DFT results

MoO2Cl2 adsorbed on a full inhibitor layer of (dimethylamino)trimethylsilane (bound by SiMe3(NMe2) + H* → SiC3H9* + C2H7N; 2.7 per nm²), less one molecule per cell, on amorphous MoO3 with 4.1 OH per nm² (a model of molybdenum's native oxide) (1.46 nm² cell) was studied in transition-state theory on rev-vdW-DF2//r2SCAN+rVV10 (remark: not checked against measurements; one patch of a glass that a learned potential made; with estimated vibrations), where its Arrhenius activation energy Ea,des for desorption of the intact molecule, T = 400 °C equals 0.72 eV, its log10(k_des/s⁻¹) for molecular desorption at 250 °C equals 11.2 and its log10(k_des/s⁻¹) for molecular desorption at 400 °C equals 12.8. Bis(ethylcyclopentadienyl)ruthenium adsorbed on a full inhibitor layer of butylphosphonic acid (bound by BuPO3H2 + OH* → PC4H10O3* + H2O; 3.3 per nm²), less one molecule per cell, on amorphous HfO2 with 6.7 OH per nm² (1.19 nm² cell) was studied in transition-state theory on HSE06-D3(BJ)//r2SCAN+rVV10 (remark: not checked against measurements; one patch of a glass that a learned potential made; with estimated vibrations), where its Arrhenius activation energy Ea,des for desorption of the intact molecule, T = 250 °C equals 1.36 eV, its log10(k_des/s⁻¹) for molecular desorption at 150 °C equals 2.0, its log10(k_des/s⁻¹) for molecular desorption at 250 °C equals 5.2 and its log10(k_des/s⁻¹) for molecular desorption at 350 °C equals 7.2. HfCl4 adsorbed on a full inhibitor layer of acetylacetone (enol) (bound by Hacac + NH2* → C5H7O2* + NH3; 3.4 per nm²), less one molecule per cell, on a-Si3N4 surface bearing 4.3 NH2 groups and 4.3 NH groups per nm² (1.16 nm² cell) was studied in transition-state theory on rev-vdW-DF2//r2SCAN+rVV10 (remark: not checked against measurements; one patch of a glass that a learned potential made; the slab has a lower form; with estimated vibrations), where its Arrhenius activation energy Ea,des for desorption of the intact molecule, T = 250 °C equals 1.35 eV, its log10(k_des/s⁻¹) for molecular desorption at 150 °C equals 2.8, its log10(k_des/s⁻¹) for molecular desorption at 250 °C equals 5.8 and its log10(k_des/s⁻¹) for molecular desorption at 350 °C equals 7.9. Within transition-state theory on optB88-vdW//r2SCAN+rVV10, bis(acetylacetonato)dioxomolybdenum adsorbed on a full inhibitor layer of aniline (bound by aniline → C6H6N* + ½ H2; 2.0 per nm²) on clean W(110) surface (1.48 nm² cell) (remark: not checked against measurements; with estimated vibrations) is found to have an Arrhenius activation energy Ea,des for desorption of the intact molecule, T = 250 °C of 4.33 eV, a log10(k_des/s⁻¹) for molecular desorption at 150 °C of -28.7, a log10(k_des/s⁻¹) for molecular desorption at 250 °C of -18.8 and a log10(k_des/s⁻¹) for molecular desorption at 350 °C of -12.2. MoO2Br2 adsorbed on a full inhibitor layer of acetic acid (bound by AcOH + OH* → C2H3O2* + H2O; 3.4 per nm²), less one molecule per cell, on amorphous SiO2 with 4.1 OH per nm² (1.45 nm² cell) was studied in transition-state theory on rev-vdW-DF2//r2SCAN+rVV10 (remark: not checked against measurements; one patch of a glass that a learned potential made; the slab has a lower form; with estimated vibrations), where its Arrhenius activation energy Ea,des for desorption of the intact molecule, T = 400 °C equals 0.63 eV, its log10(k_des/s⁻¹) for molecular desorption at 250 °C equals 11.7 and its log10(k_des/s⁻¹) for molecular desorption at 400 °C equals 13.0. Within transition-state theory on optB88-vdW//r2SCAN+rVV10, BCl3 adsorbed on pristine Ge(100) with tilted dimers in a p(2×2) arrangement (1.28 nm² cell) (remark: not checked against measurements; the adsorbed molecule has a nearly broken bond) is found to have an Arrhenius activation energy Ea,des for desorption of the intact molecule, T = 250 °C of 0.79 eV, a log10(k_des/s⁻¹) for molecular desorption at 150 °C of 6.4, a log10(k_des/s⁻¹) for molecular desorption at 250 °C of 8.2, a log10(k_des/s⁻¹) for molecular desorption at 350 °C of 9.4 and a log10(k_des/s⁻¹) for molecular desorption at 450 °C of 10.3. MoO2Cl2 adsorbed on a full inhibitor layer of butanal (bound by butanal + H* → C4H9O*; 3.0 per nm²) on hydroxylated m-ZrO2(-111) with 4.5 bridging OH/nm² (1.33 nm² cell) was studied in transition-state theory on optB88-vdW//r2SCAN+rVV10 (remark: not checked against measurements; it binds more strongly between the inhibitors; rates may be too high at low temperature; with estimated vibrations), where its Arrhenius activation energy Ea,des for desorption of the intact molecule, T = 400 °C equals 1.29 eV, its log10(k_des/s⁻¹) for molecular desorption at 250 °C equals 6.1, its log10(k_des/s⁻¹) for molecular desorption at 400 °C equals 8.9 and its log10(k_des/s⁻¹) for molecular desorption at 550 °C equals 10.7. (cyclopentadienyl)tris(dimethylamido)hafnium adsorbed on a full inhibitor layer of trimethoxy(propyl)silane (bound by Si(nPr)(OMe)3 → SiC6H15O3* + ½ H2; 1.9 per nm²), less one molecule per cell, on clean Ru(0001) surface (1.57 nm² cell) was studied in transition-state theory on optB88-vdW//r2SCAN+rVV10 (remark: not checked against measurements; with estimated vibrations), where its Arrhenius activation energy Ea,des for desorption of the intact molecule, T = 250 °C equals 1.89 eV, its log10(k_des/s⁻¹) for molecular desorption at 150 °C equals 1.3, its log10(k_des/s⁻¹) for molecular desorption at 250 °C equals 5.7 and its log10(k_des/s⁻¹) for molecular desorption at 350 °C equals 8.6. Within transition-state theory on r2SCAN+rVV10, bis(ethylcyclopentadienyl)ruthenium adsorbed on a full inhibitor layer of iodoethane (bound by EtI → C2H5* + I*; 2.7 per nm²), less one molecule per cell, on bare Cu(111) (1.48 nm² cell) (remark: not checked against measurements; with estimated vibrations) is found to have an Arrhenius activation energy Ea,des for desorption of the intact molecule, T = 250 °C of 1.00 eV, a log10 of the pre-exponential factor for molecular desorption in s⁻¹ at 250 °C of 18.2, a log10(k_des/s⁻¹) for molecular desorption at 150 °C of 6.2, a log10(k_des/s⁻¹) for molecular desorption at 250 °C of 8.6 and a log10(k_des/s⁻¹) for molecular desorption at 350 °C of 10.1. Within transition-state theory on r2SCAN+rVV10, tetrakis(dimethylamido)titanium adsorbed on native copper oxide modeled as Cu2O(100) with 5.6 bridging OH nm⁻² (1.43 nm² cell) (remark: not checked against measurements) is found to have an Arrhenius activation energy Ea,des for desorption of the intact molecule, T = 250 °C of 1.07 eV, a log10 of the pre-exponential factor for molecular desorption in s⁻¹ at 250 °C of 18.9, a log10(k_des/s⁻¹) for molecular desorption at 150 °C of 6.1, a log10(k_des/s⁻¹) for molecular desorption at 250 °C of 8.6, a log10(k_des/s⁻¹) for molecular desorption at 350 °C of 10.2 and a log10(k_des/s⁻¹) for molecular desorption at 450 °C of 11.4. Butanethiol adsorbed on a-InGaZnO4 slab with 6.9 surface OH per nm² (1.16 nm² cell) was studied in transition-state theory on rev-vdW-DF2//r2SCAN+rVV10 (remark: not checked against measurements; one patch of a glass that a learned potential made; the slab has a lower form), where its Arrhenius activation energy Ea,des for desorption of the intact molecule, T = 250 °C equals 0.73 eV, its log10(k_des/s⁻¹) for molecular desorption at 150 °C equals 9.3, its log10(k_des/s⁻¹) for molecular desorption at 250 °C equals 11.0, its log10(k_des/s⁻¹) for molecular desorption at 350 °C equals 12.1 and its log10(k_des/s⁻¹) for molecular desorption at 450 °C equals 12.9. Within transition-state theory on r2SCAN+rVV10, (benzene)(1,3-cyclohexadiene)ruthenium adsorbed on a full inhibitor layer of acetic acid (bound by AcOH → C2H3O2* + ½ H2; 5.6 per nm²), less one molecule per cell, on pristine (100) surface of TiN (1.78 nm² cell) (remark: not checked against measurements; its electronic state is in doubt; with estimated vibrations) is found to have an Arrhenius activation energy Ea,des for desorption of the intact molecule, T = 250 °C of 1.01 eV, a log10 of the pre-exponential factor for molecular desorption in s⁻¹ at 250 °C of 17.9, a log10(k_des/s⁻¹) for molecular desorption at 150 °C of 5.8, a log10(k_des/s⁻¹) for molecular desorption at 250 °C of 8.2 and a log10(k_des/s⁻¹) for molecular desorption at 350 °C of 9.7. Within transition-state theory on optB88-vdW//r2SCAN+rVV10, HfCl4 adsorbed on a full inhibitor layer of acetic acid (bound by AcOH → C2H3O* + O* + ½ H2; 3.9 per nm²), less one molecule per cell, on bare Mo(110) (1.54 nm² cell) (remark: not checked against measurements; with estimated vibrations) is found to have an Arrhenius activation energy Ea,des for desorption of the intact molecule, T = 250 °C of 2.20 eV, a log10(k_des/s⁻¹) for molecular desorption at 150 °C of -9.1, a log10(k_des/s⁻¹) for molecular desorption at 250 °C of -4.1 and a log10(k_des/s⁻¹) for molecular desorption at 350 °C of -0.7. Within transition-state theory on ωB97M-V//r2SCAN+rVV10, MoO2Cl2 adsorbed on a full inhibitor layer of 1,3-diisopropylimidazol-2-ylidene (bound by IiPr → IiPr*; 0.9 per nm²) on a-Al2O3 slab with 7.2 surface OH per nm² (1.11 nm² cell) (remark: not checked against measurements; one patch of a glass that a learned potential made; the slab has a lower form; with estimated vibrations) is found to have an Arrhenius activation energy Ea,des for desorption of the intact molecule, T = 400 °C of 1.72 eV, a log10(k_des/s⁻¹) for molecular desorption at 250 °C of 0.8, a log10(k_des/s⁻¹) for molecular desorption at 400 °C of 4.5 and a log10(k_des/s⁻¹) for molecular desorption at 550 °C of 6.9. HfCl4 adsorbed on a full inhibitor layer of acetylacetone (enol) (bound by Hacac + OH* → C5H7O2* + H2O; 2.0 per nm²), less one molecule per cell, on amorphous TiO2 with 4.1 OH per nm² (1.46 nm² cell) was studied in transition-state theory on r2SCAN+rVV10 (remark: not checked against measurements; a better pose may have been missed; one patch of a glass that a learned potential made; with estimated vibrations), where its Arrhenius activation energy Ea,des for desorption of the intact molecule, T = 250 °C equals 1.69 eV, its log10 of the pre-exponential factor for molecular desorption in s⁻¹ at 250 °C equals 18.0, its log10(k_des/s⁻¹) for molecular desorption at 150 °C equals -2.1, its log10(k_des/s⁻¹) for molecular desorption at 250 °C equals 1.7 and its log10(k_des/s⁻¹) for molecular desorption at 350 °C equals 4.3.